Calculated properties

vdW-DF2 predicts that IrPt in #141 has an elastic constant C13 of 166.0 GPa, an elastic constant C33 of 306.8 GPa, an elastic constant C44 of 102.4 GPa, a Poisson's ratio (Hill average) of 0.320, a longitudinal speed of sound in a polycrystal of 4.119 km/s and a transverse speed of sound in a polycrystal of 2.121 km/s.
HSE06 predicts that K5AgO2Te in #123 has an elastic constant C13 of 15.79 GPa, an elastic constant C33 of 47.25 GPa, an elastic constant C44 of 7.59 GPa, a Poisson's ratio (Hill average) of 0.301, a longitudinal speed of sound in a polycrystal of 3.653 km/s and a transverse speed of sound in a polycrystal of 1.949 km/s.
GGA-PBEsol predicts that Sr2AsCl in #166 has an elastic constant C13 of 19.26 GPa, an elastic constant C33 of 39.22 GPa, an elastic constant C44 of 18.89 GPa, a Poisson's ratio (Hill average) of 0.247, a longitudinal speed of sound in a polycrystal of 3.775 km/s and a transverse speed of sound in a polycrystal of 2.188 km/s.
LDA gives ordered Cs0.5Rb0.5BrF2 in #166 (remark: doubtful: it relaxed to a cell whose proportions differ from the given one's by over 8%) an elastic constant C13 of 28.33 GPa, an elastic constant C33 of 70.16 GPa, an elastic constant C44 of 19.88 GPa, a Poisson's ratio (Hill average) of 0.314, a longitudinal speed of sound in a polycrystal of 3.478 km/s and a transverse speed of sound in a polycrystal of 1.810 km/s.